Simulation summary

DD-r²SCANH with spin-orbit coupling predicts that BiF₇Ti [P2₁] has a calculated bandgap energy of 7.09 eV.
r2SCAN gives the (001) surface of β-CdP2 [P43212] an ionization energy of 4.83 eV.